At the r2SCAN level, F6 Hg1 Rb1 Zn1 [F-43m, cubic] shows a root-mean-square Fermi velocity of 4.04 10⁵ m/s, a plasma frequency along a of 2.76 eV, a plasma frequency along b of 2.76 eV and a plasma frequency along c of 2.76 eV. According to r2SCAN, Cu1 Hf1 Sc1 [I4mm, tetragonal] has a root-mean-square Fermi velocity of 3.04 10⁵ m/s, a plasma frequency along a of 3.81 eV, a plasma frequency along b of 3.81 eV and a plasma frequency along c of 2.63 eV. According to r2SCAN, TaN [P-62m] has a root-mean-square Fermi velocity of 7.48 10⁵ m/s, a plasma frequency along a of 3.26 eV, a plasma frequency along b of 3.26 eV and a plasma frequency along c of 3.21 eV. According to r2SCAN, Ba2 Hf1 Nb1 O6 [Fm-3m, cubic] has a root-mean-square Fermi velocity of 4.14 10⁵ m/s, a plasma frequency along a of 2.78 eV, a plasma frequency along b of 2.78 eV and a plasma frequency along c of 2.78 eV. At the r2SCAN level, Al4 Ga1 Zn3 [P3m1, trigonal] shows a root-mean-square Fermi velocity of 12.07 10⁵ m/s, a plasma frequency along a of 8.46 eV, a plasma frequency along b of 8.46 eV and a plasma frequency along c of 8.84 eV. According to r2SCAN, Sb1 Sn4 [P-3m1, trigonal] has a root-mean-square Fermi velocity of 4.51 10⁵ m/s, a plasma frequency along a of 1.02 eV, a plasma frequency along b of 1.02 eV and a plasma frequency along c of 0.90 eV. At the r2SCAN level, Zr4O5N [P-42m] shows a root-mean-square Fermi velocity of 4.10 10⁵ m/s, a plasma frequency along a of 3.39 eV, a plasma frequency along b of 3.39 eV and a plasma frequency along c of 1.85 eV. At the r2SCAN level, half-Heusler VCoSb shows a root-mean-square Fermi velocity of 1.50 10⁵ m/s, a plasma frequency along a of 1.90 eV, a plasma frequency along b of 1.90 eV and a plasma frequency along c of 1.90 eV. At the r2SCAN level, C2 Hf3 Zr2 [P2<sub>1</sub>/m, monoclinic] shows a root-mean-square Fermi velocity of 3.11 10⁵ m/s, a plasma frequency along a of 2.62 eV, a plasma frequency along b of 3.07 eV, a plasma frequency along c of 1.22 eV and a ratio of the middle to the lowest plasma frequency of 2.2. At the r2SCAN level, Al1 S2 [P-3m1, trigonal] shows a root-mean-square Fermi velocity of 5.31 10⁵ m/s, a plasma frequency along a of 3.92 eV, a plasma frequency along b of 3.92 eV, a plasma frequency along c of 6.28 eV and a mean plasma frequency within the layers in r2SCAN of 3.92 eV. According to r2SCAN, Au4 In1 Pt2 [I4/mmm, tetragonal] has a root-mean-square Fermi velocity of 11.51 10⁵ m/s, a plasma frequency along a of 6.84 eV, a plasma frequency along b of 6.84 eV and a plasma frequency along c of 7.21 eV. According to r2SCAN, Be2 C1 Ga1 [P-3m1, trigonal] has a root-mean-square Fermi velocity of 11.77 10⁵ m/s, a plasma frequency along a of 7.27 eV, a plasma frequency along b of 7.27 eV and a plasma frequency along c of 6.93 eV. At the r2SCAN level, Cu3GaS4 [Pmn21] shows a root-mean-square Fermi velocity of 2.94 10⁵ m/s, a plasma frequency along a of 2.83 eV, a plasma frequency along b of 2.46 eV and a plasma frequency along c of 3.32 eV. According to r2SCAN, Al1 Cu6 Zn6 [Fmm2, orthorhombic] has a root-mean-square Fermi velocity of 9.94 10⁵ m/s. At the r2SCAN level, Po2 Te1 [P4/mmm, tetragonal] shows a root-mean-square Fermi velocity of 15.80 10⁵ m/s, a plasma frequency along a of 10.54 eV, a plasma frequency along b of 10.54 eV and a plasma frequency along c of 9.53 eV. At the r2SCAN level, Ni2 Te1 [P6<sub>3</sub>/mmc, hexagonal] shows a root-mean-square Fermi velocity of 4.91 10⁵ m/s, a plasma frequency along a of 5.61 eV, a plasma frequency along b of 5.61 eV and a plasma frequency along c of 5.76 eV. According to r2SCAN, S2 Ti1 Tl1 [P6<sub>3</sub>/mmc, hexagonal] has a root-mean-square Fermi velocity of 4.59 10⁵ m/s, a plasma frequency along a of 4.66 eV, a plasma frequency along b of 4.66 eV and a plasma frequency along c of 1.52 eV. At the r2SCAN level, 1T-titanium(IV) telluride [P-3m1, trigonal] shows a root-mean-square Fermi velocity of 4.51 10⁵ m/s. At the r2SCAN level, Li1 Nb2 O4 [P-3m1, trigonal] shows a root-mean-square Fermi velocity of 2.86 10⁵ m/s. At the r2SCAN level, Cu3 Ga3 Zn1 [R-3m, rhombohedral] shows a root-mean-square Fermi velocity of 9.76 10⁵ m/s, a plasma frequency along a of 6.72 eV, a plasma frequency along b of 6.72 eV and a plasma frequency along c of 5.86 eV. According to r2SCAN, YTiN2 [R-3m] has a root-mean-square Fermi velocity of 6.24 10⁵ m/s, a plasma frequency along a of 5.12 eV, a plasma frequency along b of 5.12 eV and a plasma frequency along c of 5.64 eV. At the r2SCAN level, Bi4 O12 Rb3 [Im-3m, cubic] shows a root-mean-square Fermi velocity of 2.91 10⁵ m/s, a plasma frequency along a of 2.36 eV, a plasma frequency along b of 2.36 eV and a plasma frequency along c of 2.36 eV. At the r2SCAN level, Pt1 Si2 [Fm-3m, cubic] shows a root-mean-square Fermi velocity of 7.89 10⁵ m/s, a plasma frequency along a of 5.13 eV, a plasma frequency along b of 5.13 eV and a plasma frequency along c of 5.13 eV. At the r2SCAN level, Mo2 Tc1 [I4/mmm, tetragonal] shows a root-mean-square Fermi velocity of 7.01 10⁵ m/s.